DFT (r2SCAN) run on VAl (P21/m, no. 11) finished: mean distance d_avg of the 12 nearest atoms from the V site = 2.717 Å
DFT (r2SCAN) run on Ta2CrMn2V (C2/m, no. 12) (remark: doubtful) finished: mean distance d_avg of the 12 nearest atoms from the V site = 2.669 Å
DFT-PBEsol run on VAu4 (C2/m, no. 12) finished: mean distance d_avg of the 12 nearest atoms from the V site = 2.837 Å
DFT (r2SCAN) run on V4InGa (C2/m, no. 12) finished: mean distance d_avg of the 12 nearest atoms from the V site = 2.777 Å